Calculated properties

WC gives BiSb (bismuth antimonide) (space group P4/mmm, #123) (initially P4/mmm) (remark: doubtful) an average electron speed at the Fermi level of 12.85 10⁵ m/s.

PBEsol predicts that hcp Sr (space group P63/mmc) (remark: doubtful) has an average electron speed at the Fermi level of 2.440 10⁵ m/s and a free-carrier plasma energy in the ab plane of 1.904 eV.

rev-vdW-DF2 gives ScBN2 (space group P-6m2, #187) an average electron speed at the Fermi level of 2.081 10⁵ m/s.

PBE gives PtFe3 (space group P4/mmm) (remark: doubtful) an average electron speed at the Fermi level of 2.534 10⁵ m/s.

PBE gives L11 NiCu (space group R-3m, #166) an average electron speed at the Fermi level of 3.655 10⁵ m/s.

PBE gives SiGa (space group Pm-3m, #221) an average electron speed at the Fermi level of 14.64 10⁵ m/s.

PBEsol gives AgAl3 (space group P4/mmm, #123) (remark: doubtful) an average electron speed at the Fermi level of 9.968 10⁵ m/s.

LDA gives Bi (space group C2/m) (remark: doubtful) an average electron speed at the Fermi level of 12.00 10⁵ m/s and a ΔE (vs. Cmce phase) of -39.94 meV per atom.

PBE+D3(BJ) gives 4H-silver ([0001]–[11-20] shear strain: +1.5%) an average electron speed at the Fermi level of 13.43 10⁵ m/s.

r2SCAN predicts that ZrCl (space group F-43m) (remark: doubtful) has an average electron speed at the Fermi level of 3.296 10⁵ m/s.

RPBE predicts that AgTl (space group P4/mmm, #123) (remark: doubtful) has an average electron speed at the Fermi level of 10.58 10⁵ m/s.

PBE gives ZrN (space group P63/mmc) (started as P63/mmc) (remark: doubtful) an average electron speed at the Fermi level of 4.671 10⁵ m/s.

PBEsol gives LiIr (space group P-6m2, #187) ([0001]–[11-20] shear strain: +4.5%) (remark: doubtful) an average electron speed at the Fermi level of 4.989 10⁵ m/s.

revPBE gives GeC (space group P-6m2) an average electron speed at the Fermi level of 10.18 10⁵ m/s.

r2SCAN predicts that BaGd (space group Pm-3m, #221) (+2% isotropic strain within the (001) plane) has an average electron speed at the Fermi level of 3.957 10⁵ m/s and a largest single-site spin moment (m_max) of 7.062 μ_B.

r2SCAN predicts that hcp tin (space group P6_3/mmc, #194) (remark: doubtful) has an average electron speed at the Fermi level of 12.38 10⁵ m/s.

r2SCAN gives InSb (space group P4/mmm) (remark: doubtful) an average electron speed at the Fermi level of 9.295 10⁵ m/s.

TPSS predicts that L12 Cu3Ag (space group Pm-3m, #221) (-1% isotropic strain within the (001) plane) (remark: doubtful) has an average electron speed at the Fermi level of 8.602 10⁵ m/s.

PBE gives NiMg (space group Pm-3m, #221) (remark: doubtful) an average electron speed at the Fermi level of 4.723 10⁵ m/s.

AM05 gives CaIn2Sn (space group P4/mmm) (remark: doubtful) an average electron speed at the Fermi level of 7.588 10⁵ m/s.

PBE gives hcp Re (space group P63/mmc) (remark: doubtful) an average electron speed at the Fermi level of 5.142 10⁵ m/s.

r2SCAN+rVV10 predicts that rock-salt HfN (space group Fm-3m) (remark: doubtful) has an average electron speed at the Fermi level of 11.35 10⁵ m/s.

RPBE gives TiVSi2 (space group Cmmm, #65) (under 4 GPa pressure) (remark: doubtful) an average electron speed at the Fermi level of 3.328 10⁵ m/s.

LDA gives NaSn3 (space group Pm-3m, #221) (ε = +2.4% along [001], all other strain components zero) (remark: doubtful) an average electron speed at the Fermi level of 7.189 10⁵ m/s.

r2SCAN gives HgSiBi2 (space group P3m1, #156) (under 3 GPa pressure) (remark: doubtful) an average electron speed at the Fermi level of 4.979 10⁵ m/s.

LDA gives VMoN2 (space group P4/mmm, #123) (remark: doubtful) an average electron speed at the Fermi level of 3.991 10⁵ m/s.

revPBE predicts that SiPb (space group P6_3/mmc, #194) (remark: doubtful) has an average electron speed at the Fermi level of 9.961 10⁵ m/s.

optB88-vdW gives BaPCl (space group I4mm, #107) (fixed CaPCl cell) an average electron speed at the Fermi level of 2.428 10⁵ m/s.

PBE gives NiAgCu2 (space group P4mm, #99) an average electron speed at the Fermi level of 4.669 10⁵ m/s, an orientationally averaged unscreened plasma frequency of 5.675 eV, a free-carrier plasma energy in the ab plane of 5.637 eV, a bare c-axis plasma frequency ωp,c of 5.752 eV, a directionally averaged resistivity–mean free path product of 9.059 10⁻¹⁶ Ω m² and a resistivity–mean free path product in the basal plane of 8.663 10⁻¹⁶ Ω m².

PBEsol gives TaNbRu2 (space group P4/mmm) (+3% biaxial strain in the (100) plane, other dimensions held) (remark: doubtful) an average electron speed at the Fermi level of 3.723 10⁵ m/s and an energy difference ΔE with respect to the unstrained lattice of 46.10 meV per atom.

r2SCAN gives CdSb (cadmium antimonide) (space group P4/mmm, #123) (remark: doubtful) an average electron speed at the Fermi level of 10.36 10⁵ m/s.

PBEsol predicts that Ni3Si (trinickel silicide) (space group Pm-3m, #221) (fixed Ni3Ge cell) has an average electron speed at the Fermi level of 1.555 10⁵ m/s and a largest single-site spin moment (m_max) of 0.000 μ_B.